Computed values

When Hf2CN4 (space group P-3m1, no. 164) (+1% biaxial strain in the (0001) plane) is calculated with PBEsol, the calculated bandgap energy is 2.43 eV. We ran MVS on InTi4N2S (space group P-6m2, no. 187) (+1.2% biaxial strain in the (11-20) plane) and found that its calculated bandgap energy is 0.00 eV. We ran PBEsol on RhZrHf4 (space group P4/mmm, no. 123) (-1% uniaxial strain along [001]) and found that its calculated bandgap energy is 0.00 eV. When ZrSrTeO6 (space group P312, no. 149) is calculated with LDA, the calculated bandgap energy is 2.81 eV. We ran r2SCAN on Si4Ge3Sn (space group Amm2) (at 2 GPa) (remark: doubtful: the gap is so narrow that the bands may be crossed or inverted) and found that its calculated bandgap energy is 0.14 eV. We ran optPBE-vdW on Pb3Sn3C4Ge2 (space group Pmm2, no. 25) and found that its calculated bandgap energy is 0.00 eV. When InBa (space group I4/mmm, no. 139) is calculated with HSE06, the calculated bandgap energy is 0.00 eV. We ran HSE06+D3(BJ) on W2HfSe8 (space group P-3m1, no. 164) and found that its calculated bandgap energy is 0.87 eV. We ran HSE06 on Ni7W (space group Fm-3m, no. 225) and found that its calculated bandgap energy is 0.00 eV. When HfN (Fm-3m) is measured, the band gap is 0 eV (a metal, no gap). We ran HSE06 on rock-salt hafnium(III) nitride and found that its calculated bandgap energy is 0.00 eV. We ran SOGGA on C8H6O4S2W (space group P-1) (at 2 GPa) and found that its calculated bandgap energy is 1.70 eV. We ran HSE06 on Ni3Ti3GeSi2 (space group Imm2, no. 44) and found that its calculated bandgap energy is 0.96 eV.